Q: What does r²SCAN+rVV10 give for K<sub>3</sub>Sc<sub>2</sub>PaSe<sub>6</sub> [C2/m]?
A: The states at Fermi level with spin-orbit coupling is 0.52 per eV per atom.